First-principles data

- melt-quenched amorphous Ge–Te–Se (31 at.% Ge, 49 at.% Te and 20 at.% Se): r²SCAN (remark: a learned potential made the glass) low-frequency dielectric constant 18.9
- melt-quenched amorphous indium tin gallium oxide (In<sub>0.54</sub>Sn<sub>0.25</sub>Ga<sub>0.21</sub>O<sub>1.625</sub>): r²SCAN (remark: a learned potential made the glass) low-frequency dielectric constant 14.2
- amorphous Ge20Sb5Se50Te25: r²SCAN (remark: a learned potential made the glass) low-frequency dielectric constant 13.9
- melt-quenched amorphous Si-Zr-O-N (cation ratio Si:Zr = 90:10, N/(N+O) = 0.9): r²SCAN (remark: a learned potential made the glass) low-frequency dielectric constant 10.1
- melt-quenched amorphous HfSrAlBaO<sub>x</sub> (Hf:Sr:Al:Ba = 48:22:20:10): r²SCAN (remark: a learned potential made the glass) low-frequency dielectric constant 14.0
- melt-quenched amorphous ZnSnMgO<sub>x</sub> (Zn:Sn:Mg = 75:20:5): r²SCAN (remark: a learned potential made the glass) low-frequency dielectric constant 14.5
- melt-quenched amorphous Si-B-O-N (cation ratio Si:B = 79:21, N/(N+O) = 0.2): r²SCAN (remark: a learned potential made the glass) low-frequency dielectric constant 4.38
- amorphous La50Nb38Zr12 oxide: r²SCAN (remark: a learned potential made the glass) low-frequency dielectric constant 21.9
- amorphous Hf87Lu13 oxide: r²SCAN (remark: a learned potential made the glass) low-frequency dielectric constant 18.4
- melt-quenched amorphous SiKPGeO<sub>x</sub> (Si:K:P:Ge = 57:18:13:12): r²SCAN (remark: a learned potential made the glass) low-frequency dielectric constant 5.05
- melt-quenched amorphous SiGeCaO<sub>x</sub> (Si:Ge:Ca = 66:24:10): r²SCAN (remark: a learned potential made the glass) low-frequency dielectric constant 5.01
- amorphous Ge24Sb20Se56: r²SCAN (remark: a learned potential made the glass) low-frequency dielectric constant 19.3
- melt-quenched amorphous Si-Zr-O-N (cation ratio Si:Zr = 84:16, N/(N+O) = 0.5): r²SCAN (remark: a learned potential made the glass) low-frequency dielectric constant 8.57
- melt-quenched amorphous ZnGeWO<sub>x</sub> (Zn:Ge:W = 61:30:9): r²SCAN (remark: a learned potential made the glass) low-frequency dielectric constant 11.7
- amorphous Si61K30Mg9 oxide: r²SCAN (remark: a learned potential made the glass) low-frequency dielectric constant 5.81
- melt-quenched amorphous ZrLaO<sub>x</sub> (Zr:La = 68:32): r²SCAN (remark: a learned potential made the glass) low-frequency dielectric constant 24.1